DFT results

* C3H5AuClN in P21/m: r2SCAN+rVV10 hole eff. mass (directional harmonic avg.) 4.038 m0
* Mn3BeTe4 in P-4m2, +2.25% uniaxial strain parallel to [110]: PBEsol hole eff. mass (directional harmonic avg.) 0.786 m0, maximum atom-resolved spin moment 4.093 μB, strain energy per atom 1.082 meV/atom, uniaxial stress (tension positive) 0.593 GPa